DFT results

compound & space group & system & measured & functional & result \\
\hline
SnSTe & I2$_{1}$2$_{1}$2$_{1}$ & uniaxially strained by -1% along [100] & - & HSE06 & lattice constant a 6.042 Å; lattice constant b 6.696 Å; lattice constant c 10.59 Å; density 4.315 g/cm³; mean distance to the nearest neighbour 2.531 Å; shortest distance from Te to its first shell of neighbours 2.742 Å \\
zirconium disulfide & R$\bar{3}$m & - & ZrS2 (P-3m1): density 3.82 g/cm³ (pycnometry) & r2SCAN+D3(BJ) & lattice constant a 3.674 Å; lattice constant c 52.96 Å; density 3.750 g/cm³; mean distance to the nearest neighbour 2.563 Å; shortest distance from S to its first shell of neighbours 2.563 Å; longest distance from S to its first shell of neighbours 2.563 Å \\